Compound, System, Method, Remark, "Lowest resonant phonon-scattering frequency (sharp or broad, from the scattering phase shifts) [THz]"
rock salt magnesium oxide, "Mn on the Mg site (Mn_Mg), charge state 0, 5 unpaired spins", r2SCAN + T-matrix, not checked against measurements; leaves out scattering by the defect's spin or reorientation, 6.2